When CdPb4STe4 in #160 (+1.2% shear deformation between [11-20] and [1-100]) is calculated with PBEsol, the E(ε) − E(0) is 0.279 meV atom⁻¹ and the tangential stress is 0.245 GPa.
When B3 MgTe (uniaxial strain ε = -1.2% along [001]) is calculated with PET-OMat-S+D3(BJ) (machine-learned potential), the E(ε) − E(0) is 0.100 meV atom⁻¹ and the uniaxial normal stress (compression negative) is -0.106 GPa.